Computed values

| crystal | symmetry | theory | remark | ΔH_mix relative to Y4S3O4 (Amm2) and Lu4S3O4 (Amm2) [meV atom⁻¹] |
|---|---|---|---|---|
| Y2Lu2S3O4 | Amm2, No. 38 | TM | doubtful: it includes the strain energy of another functional's geometry | -3.183 |